| crystal | case | method | remark | mean energy of the lowest Ti d level in the conduction band (above the valence band edge) [eV] | bottom of the lowest Ti d level in the conduction band (above the valence band edge) [eV] | top of the lowest Ti d level in the conduction band (above the valence band edge) [eV] | filling of the lowest Ti d level in the conduction band [%] | share on Ti of the lowest Ti d level in the conduction band [%] |
|---|---|---|---|---|---|---|---|---|
| Ti-doped In2O3 (Ia-3, 9.5×10²⁰ cm⁻³, 3.12% of In sites substituted) | neutral impurity under periodic boundary conditions, site surrounded by 6 O, site-symmetry group 2, cell held at the undoped r2SCAN lattice, without spin-orbit coupling | HSE06 on r2SCAN geometries | not checked against measurements; another form is close in energy, and other methods may prefer it | 4.74 | 4.63 | 4.96 | 0.0 | 67 |
| Ti-doped SnO2 (P42/mnm, 4.17% of Sn sites substituted, 1.1×10²¹ cm⁻³) | regularly spaced neutral dopants, constrained to the pristine r2SCAN cell, no SO coupling | LAK on r2SCAN geometries | not checked against measurements | 3.11 | 3.09 | 3.17 | 0.0 | 82 |
| SnO2 (P42/mnm) with Ti on 6.25% of the Sn sites (1.7×10²¹ cm⁻³) | periodic array of neutral dopants, at the undoped r2SCAN lattice, no spin-orbit coupling | TASK on r2SCAN geometries | not checked against measurements | 3.37 | 3.33 | 3.40 | 0.0 | 85 |
| R3m phase of InGaZnO4 with titanium impurities occupying 6.25% of the indium lattice sites (7.7×10²⁰ per cm³) | crystalline, Ga and Zn in distinct layers, ordered neutral dopants, lattice constants fixed at pristine r2SCAN values, SOC neglected | DFT (r2SCAN) | not checked against measurements | 2.77 | 2.76 | 2.78 | 0.0 | 81 |
| Ti-doped SnO2 (P42/mnm, 2.08% of Sn sites substituted, 5.7×10²⁰ cm⁻³) | regularly spaced neutral dopants, constrained to the pristine r2SCAN cell, no SO coupling | DFT (r2SCAN) | not checked against measurements | 2.93 | 2.86 | 3.04 | 0.0 | 79 |